ScSbS3 [Pnma], (001) surface by DFT-r2SCAN → surface energy 0.10 J/m2
PrAsTe [Pnma], (102) surface by DFT-r2SCAN (remark: may be polar) → surface energy 0.71 J/m2
Ta4BeB3 [Amm2], (2 1 1) face by DFT-r2SCAN → surface energy 3.48 J/m2
Al4SiC4 [Pnma], (011) surface by DFT-r2SCAN → surface energy 1.90 J/m2
Al5Se8 [F-43m], (2 1 0) face by DFT-PBEsol (remark: perhaps lowered by a distortion) → surface energy 0.26 J/m2
Zn3V2O8 [Cmce], (1 3 1) face by DFT-r2SCAN → surface energy 0.69 J/m2
ZrTaNi6 [Pmma], (0 0 1) face, NM calculation by DFT-r2SCAN → surface energy 2.22 J/m2
Hf4CuSi4 [C2/m], (1 1 2) face by DFT-r2SCAN → surface energy 1.87 J/m2
ordered Mg0.8Zn0.2O [I4/m], (1 3 0) face by r2SCAN+rVV10 → surface energy 1.22 J/m2
ordered NiGe0.125Si0.875 [P-1], (1 1 0) face, NM calculation by DFT-r2SCAN → surface energy 1.90 J/m2
Sc3AgGa2 [P-3m1], (01-13) surface by DFT-r2SCAN → surface energy 1.36 J/m2
Sc6Ni5Ru [Cmmm], (0 1 0) face, NM calculation by DFT-r2SCAN → surface energy 1.46 J/m2
ThPdGa5 [P4/mmm], (1 0 0) face by DFT-r2SCAN → surface energy 1.00 J/m2
WAlSi [P3212], (2-1-12) face by DFT-r2SCAN → surface energy 2.43 J/m2
312 MAX phase Ti3GeC2, (0001) face by DFT-r2SCAN → surface energy 2.44 J/m2
CuHgInTe3 [Cm], (2 0 1) face by r2SCAN+rVV10 → surface energy 0.46 J/m2